Computed values

At the r2SCAN with spin–orbit coupling level, YCo9Zn2 (P4/mbm, #127) shows an anisotropy field of 1.9 T.
According to r2SCAN with spin–orbit coupling, YFeNi4 (Cmmm, #65) has an anisotropy field of 1.4 T.
According to r2SCAN with spin–orbit coupling, Ni8PdPt6 (C2/m, #12) has an anisotropy field of 19 T.